Task: estimate the DFT (r2SCAN) result for tetragonal Ag₂CdGeO₄ (I-4).
Answer: formation energy per atom -1.02 eV per atom

Q: What does hybrid DFT (HSE06) give for La2MgGeO6 (R-3)?
A: The formation energy per atom is -2.95 eV per atom.